Calculated properties

Compound  Symmetry  System  Method  Remark  Result
InGa4N2As3  R3m  (11-20) surface, 3.7 Å film  DFT-LDA  -  theoretical Eg (direct) 1.764 eV
MgRh₂  -  (101̄0) slab, ~13 Å thick, outermost Mg replaced by Cd  HSE12s  -  mean density of states in a window of roughly ±0.2 eV centred on EF 0.498 states/eV per atom
GaIn₂NSb₂  P3m1  -  MS1  doubtful: it includes the strain energy of another functional's geometry  E_f 0.2 eV per atom
B₄CaV  P6/mmm  (112̄0) face, 7.6 Å slab  HSE06 hybrid DFT  -  mean density of states in a window of roughly ±0.2 eV centred on EF 0.164 states/eV per atom
ClKORb₂  Cmcm  -  r2SCAN meta-GGA  -  E_f -1.5 eV per atom
In₆La₅Y  Immm  (0 1 0) face, 7.7 Å slab  r2SCAN+D3(BJ)+SOC  -  mean density of states in a window of roughly ±0.2 eV centred on EF 0.786 states/eV per atom
SrCdAsI  R-3m  -  PET-OMat-S+D3(BJ) (machine-learned potential)  -  bulk modulus 24 GPa
FePd9Sn2  P4/mmm  neutral Fe-on-Sn antisite, 24-atom cell  r2SCAN meta-GGA  -  mean density of states in a window of roughly ±0.4 eV centred on EF 0.610 states/eV per atom; spin polarization P close to the Fermi level -23.35 %; total spin magnetic moment of the cell 13.89 μB; maximum local spin moment 3.660 μB